Calculated properties

When AgF4Fe in #63 is calculated with r²SCAN+U, the energy separation to the next valence band of the same spin is 0.02 eV. When Ba2Ca2SbAsO in I4mm is calculated with r²SCAN+rVV10, the conduction-band effective mass is 0.23 m₀. When Ir2Mg6Zn in #136 is calculated with DFT-r2SCAN, the N(EF) with SOC is 0.30 per eV per atom and the cohesive energy including spin-orbit coupling is 2.98 eV per atom. We ran DFT-r2SCAN on Al2SnY2 in #127 and found that its real part ε1 of the complex permittivity for 633 nm light is -2.0 and its dielectric loss factor ε″ at 633 nm wavelength is 24. We ran r²SCAN+rVV10 shifted to the HSE06 gap on Tl4HgCl4 in I4/m and found that its RI at 589 nm (polarization ⊥ c) is 2.46 and its RI at 589 nm (along c) is 2.18. When B4NbTi in #71 is calculated with DFT-r2SCAN, the plasma frequency ωp is 6.69 eV, the rms band velocity at the Fermi level is 8.10 ×10⁵ m/s, the ρ0λ product is 9.14 ×10⁻¹⁶ Ω m², the min. plasma freq. is 6.44 eV, the largest principal plasma frequency is 6.84 eV and the ρ × λ (best axis) is 8.94 ×10⁻¹⁶ Ω m². We ran DFT-r2SCAN on MnRhIr2 in I4/mmm and found that its EFG tensor eigenvalue Vzz for Mn is -0.66 ×10²¹ V/m², its η of the EFG at Mn is 0.00, its magnitude of the Mn quadrupole coupling constant is 5.23 MHz, its highest-frequency Mn NQR line is 1.57 MHz, its EFG tensor eigenvalue Vzz for Rh is -1.50 ×10²¹ V/m² and its η of the EFG at Rh is 0.00. When C10H14LiN5O3 in #2 is calculated with r²SCAN+rVV10, the elastic stiffness C11 is 16.7 GPa, the elastic stiffness C12 is 4.7 GPa, the elastic stiffness C13 is 5.8 GPa, the elastic stiffness C22 is 19.8 GPa, the elastic stiffness C23 is 5.5 GPa and the elastic stiffness C33 is 10.0 GPa. When Al3NiPdRhZr3 in #174 is calculated with DFT-r2SCAN, the bare Drude plasma energy is 2.96 eV, the smallest principal Drude plasma energy ħω_p is 1.19 eV, the lowest plasmon excitation energy is 16.45 eV, the solar absorptance of an opaque sample is 42 %, the visible transmittance T_vis at a film thickness of 10 nm is 17 % and the bandwidth of hyperbolic dispersion is 0.40 eV. We ran r²SCAN + SOC on C16H12FeN8 in #15 and found that its spin splitting of the valence band is 0.00 meV, its VB spin-splitting coefficient α is 0.00 eV Å, its SOC-induced conduction-band spin splitting is 0.00 meV and its conduction-band spin-splitting coefficient α is 0.00 eV Å. When Y2Pt4Ga5 in Fmmm is calculated with DFT-r2SCAN, the average QTAIM atomic volume of Y is 15.8 Å³, the average QTAIM atomic volume of Pt is 23.1 Å³ and the average QTAIM atomic volume of Ga is 15.2 Å³. We ran r²SCAN+U on Ge4Mn2O12Zr in #125 and found that its magnitude of the Zr quadrupole coupling constant is 29.4 MHz, its highest-frequency Zr NQR line is 8.81 MHz, its EFG tensor eigenvalue Vzz for Ge is -7.89 ×10²¹ V/m², its η of the EFG at Ge is 0.51, its magnitude of the Ge quadrupole coupling constant is 37.4 MHz and its highest-frequency Ge NQR line is 6.10 MHz.